[r²SCAN+rVV10] Mg₅N₂TeCl₂ (I4/mmm, no. 139): elastic shear modulus = 29.8 GPa, elastic modulus (E) = 72.2 GPa
[r²SCAN+rVV10] BaGdThAs₃ (P3m1, no. 156): elastic shear modulus = 41 GPa, elastic modulus (E) = 102 GPa
[GGA-PBE] EuIr2Si2 (I4/mmm): elastic shear modulus = 97 GPa, elastic modulus (E) = 236 GPa
[r²SCAN+U] CeZnF₆ (Fm-3m, no. 225): elastic shear modulus = 27.4 GPa, elastic modulus (E) = 73.8 GPa
[r²SCAN+rVV10] BiUTe (P4/nmm, no. 129): elastic shear modulus = 35 GPa, elastic modulus (E) = 89 GPa
[r²SCAN] LaIrGe (P2₁3, no. 198): elastic shear modulus = 16.3 GPa, elastic modulus (E) = 47 GPa
[r²SCAN] cubic cesium lithium molybdate: elastic shear modulus = 13.7 GPa, elastic modulus (E) = 37 GPa
[GGA-PBE] ScPtIn (P-62m, no. 189): elastic shear modulus = 33.1 GPa, elastic modulus (E) = 90 GPa
[GGA-PBE] SmIr (Pm-3m, no. 221): elastic shear modulus = 34 GPa, elastic modulus (E) = 93 GPa
[r²SCAN] NaPb2IO6 (P21/c): elastic shear modulus = 27.7 GPa, elastic modulus (E) = 73 GPa
[r²SCAN+rVV10] BaSiO3 (Pbcm): elastic shear modulus = 45 GPa, elastic modulus (E) = 112 GPa
[r²SCAN] Zr₂NiC₂ (I4/mmm, no. 139): elastic shear modulus = 116.6 GPa, elastic modulus (E) = 292 GPa